Calculated properties

Task: estimate the rev-vdW-DF2 result for SiHCl2 on Rh(111).
Answer: shortest Cl–Rh bond length between adsorbate and surface 2.52 Å, shortest Si–Rh bond length between adsorbate and surface 2.24 Å, Cl–Si bond distance in the adsorbate 2.18 Å and Si–H bond distance in the adsorbate 1.49 Å